r2SCAN meta-GGA predicts that PdCu (R-3m, rhombohedral) has a cell parameter a of 2.703 Å, a lattice constant c of 12.67 Å, a ρ of 10.56 g/cm³, an average nearest-neighbor distance of 2.626 Å and a shortest nearest-neighbor distance of 2.626 Å.
r2SCAN meta-GGA gives IrGe2 (Fm-3m, cubic) a cell parameter a of 5.919 Å, a ρ of 10.81 g/cm³, an average nearest-neighbor distance of 2.563 Å and a shortest nearest-neighbor distance of 2.563 Å.
DFT (PBEsol) gives Ni substituting for Ir in CrIr3 (Pm-3m) (8.33% Ni) a cell parameter a of 3.758 Å, an average distance from the impurity site to the 12 nearest atoms of 2.638 Å and a relative variation of the volume per atom of -1.476 %.
r2SCAN meta-GGA gives Sn replacing Si (site 2 of 2) in WTiSi2C4 (P3m1, trigonal) (with 12.5% tin) a cell parameter a of 3.193 Å, a lattice constant c of 10.87 Å, an average distance from the impurity site to the 4 nearest atoms of 2.125 Å and a relative variation of the volume per atom of 2.724 %.
r2SCAN meta-GGA gives ScZrRu2 (Fm-3m, cubic) a cell parameter a of 6.454 Å, a ρ of 8.359 g/cm³, an average nearest-neighbor distance of 2.795 Å and a shortest nearest-neighbor distance of 2.795 Å.
HSE06 hybrid DFT predicts that Sn replacing As in BaPtAs2O8 (C2/m, monoclinic) (1/6 substitution) has a cell parameter a of 8.247 Å, a b of 5.453 Å, a lattice constant c of 7.976 Å, an average distance from the impurity site to the 4 nearest atoms of 1.946 Å and a relative variation of the volume per atom of 1.797 %.
r2SCAN meta-GGA gives Ta4CdC2P (Amm2) a cell parameter a of 12.92 Å, a b of 3.231 Å, a lattice constant c of 5.595 Å, a ρ of 12.67 g/cm³, an average nearest-neighbor distance of 2.338 Å and an average distance between P and its 6 nearest neighbours of 2.531 Å.
r2SCAN meta-GGA gives Y replacing Zr (6-fold site) in Zr3AlC2 MAX phase (1/18 substitution) a cell parameter a of 3.348 Å, a lattice constant c of 20.03 Å, an average distance from the impurity site to the 6 nearest atoms of 2.473 Å and a relative variation of the volume per atom of 1.248 %.
r2SCAN meta-GGA predicts that TaNbNi (Fddd, orthorhombic) has a cell parameter a of 5.057 Å, a b of 8.431 Å, a lattice constant c of 17.48 Å, a ρ of 11.86 g/cm³, an average nearest-neighbor distance of 2.552 Å and a shortest nearest-neighbor distance of 2.458 Å.
HSE06 hybrid DFT predicts that H replacing F (site 1 of 3) in monoclinic Na3ScF6 (1/24 substitution) has a cell parameter a of 5.599 Å, a b of 5.812 Å, a lattice constant c of 9.834 Å, an average distance from the impurity site to the 3 nearest atoms of 2.169 Å and a relative variation of the volume per atom of -0.023 %.
r2SCAN meta-GGA gives LaZnF5 (C2/c, monoclinic) a cell parameter a of 9.330 Å, a b of 6.762 Å and a lattice constant c of 7.968 Å.
r2SCAN meta-GGA gives Zn replacing Ga in Y3NiIn2Ga3 (P31m, trigonal) (1/9 substitution) a cell parameter a of 7.115 Å, a lattice constant c of 4.335 Å, an average distance from the impurity site to the 6 nearest atoms of 2.753 Å and a relative variation of the volume per atom of -0.243 %.
r2SCAN meta-GGA gives Se replacing I in CsH2SI (P21/m, monoclinic) (1/6 substitution) a cell parameter a of 5.544 Å, a b of 10.63 Å, a lattice constant c of 5.828 Å, an average distance from the impurity site to the 2 nearest atoms of 2.469 Å and a relative variation of the volume per atom of -1.852 %.
r2SCAN meta-GGA gives In5GaP6 (C222, orthorhombic) a cell parameter a of 5.830 Å, a b of 17.48 Å and a lattice constant c of 5.831 Å.
r2SCAN meta-GGA gives ZrTa2Al4 (I4/mmm, tetragonal) a cell parameter a of 6.720 Å, a lattice constant c of 5.399 Å, a ρ of 7.642 g/cm³, an average nearest-neighbor distance of 2.683 Å and a shortest nearest-neighbor distance of 2.622 Å.
DFT (PBEsol) predicts that Cr substituting for Au in Au (Im-3m) (6.25% Cr) has a cell parameter a of 3.236 Å, an average distance from the impurity site to the 8 nearest atoms of 2.766 Å and a relative variation of the volume per atom of -0.775 %.
DFT (PBEsol) gives Pd replacing Ni (site 2 of 2) in Ni2CuAl4 (C2/m, monoclinic) (with 12.5% palladium) a cell parameter a of 4.088 Å, a b of 4.092 Å, a lattice constant c of 22.14 Å, an average distance from the impurity site to the 8 nearest atoms of 2.552 Å and a relative variation of the volume per atom of 1.456 %.
r2SCAN meta-GGA gives NaMgLaTeO6 (P21/m) a cell parameter a of 5.559 Å, a b of 5.533 Å and a lattice constant c of 7.848 Å.
r2SCAN meta-GGA predicts that Te replacing As (site 4 of 4) in Ga3Al3P2As4 (Pm, monoclinic) (1/8 substitution) has a cell parameter a of 5.644 Å, a b of 4.007 Å, a lattice constant c of 11.91 Å, an average distance from the impurity site to the 4 nearest atoms of 2.701 Å and a relative variation of the volume per atom of 2.163 %.
r2SCAN meta-GGA gives Ba2IrAgN (P4/mmm, tetragonal) a cell parameter a of 5.804 Å and a lattice constant c of 3.774 Å.
r2SCAN+D3(BJ) gives Pb replacing P (next to 3 P) in P2Se (P21/m, monoclinic) (1/16 substitution) a cell parameter a of 5.500 Å, a b of 3.387 Å, a lattice constant c of 7.462 Å, an average distance from the impurity site to the 3 nearest atoms of 2.737 Å and a relative variation of the volume per atom of 4.560 %.
r2SCAN meta-GGA gives Tl substituting for In in Sr2Pt4Zn3In (P-4m2) (1 in 4) a cell parameter a of 4.306 Å, a lattice constant c of 10.94 Å, an average distance from the impurity site to the 4 nearest atoms of 2.717 Å and a relative variation of the volume per atom of 0.346 %.
r2SCAN meta-GGA gives Fe4Co3 (I4/mmm, tetragonal) a cell parameter a of 2.833 Å, a lattice constant c of 20.00 Å, a ρ of 8.278 g/cm³, an average nearest-neighbor distance of 2.453 Å and a shortest nearest-neighbor distance of 2.451 Å.
HSE06 hybrid DFT gives O substituting for F in HgGeF6 (R-3) (1 in 24) a cell parameter a of 5.333 Å, a lattice constant c of 14.23 Å, an avg. dopant–NN distance of 1.895 Å and a relative variation of the volume per atom of 0.219 %.